Simulation summary

Within LDA, Bi7As3 (space group Cm) (-3% (010) biaxial strain, out-of-plane dimension fixed) is found to have a calculated bandgap of 0.0 eV.
BaHg2Si2Se7 (space group Pc) was studied in HSE06@PBE, where its calculated bandgap equals 1.9 eV.
hexagonal lanthanum oxide (space group P-3m1) was studied in PW91, where its calculated bandgap equals 3.9 eV. In experiments on it, the band gap is 5.4 eV.
Within r²SCAN, InGaPAs (space group R3m) (+1.5% axial strain in the [0001] direction) is found to have a calculated bandgap of 0.2 eV.
Within GGA-PBEsol, BaCd2S3 (space group Cmmm) (P = 2 GPa) is found to have a calculated bandgap of 0.0 eV.
In3GaAl2N6 (space group P3m1) (+1.6% axial strain in the [11-20] direction) was studied in HSE06@PBE, where its calculated bandgap equals 1.3 eV.
Within HSE03, Ti3SiO8 (space group P2/m) (-3.6% (001) biaxial strain, out-of-plane dimension fixed) is found to have a calculated bandgap of 3.0 eV.
Within GGA-PBEsol, Ag4CuAl5 (space group P-6m2) (-0.75% axial strain in the [0001] direction) is found to have a calculated bandgap of 0.0 eV.